DFT results

At the r2SCAN+rVV10//rev-vdW-DF2 level, Ru(CH2CHCHCH)(PhEt) adsorbed on Ru(10-11) (PhEt: ethylbenzene) (remark: the same calculation in rev-vdW-DF2 missed its lab check) shows an E_form (ref. Ru(s), CH4(g), H2(g)) of 9.61 eV.